Calculated properties

ordered Sb₂S₀.₅Se₀.₅Te₂, 2D sheet, +2% uniaxial strain along a shortest lattice vector; DFT-PBEsol; computed band gap: 0.74 eV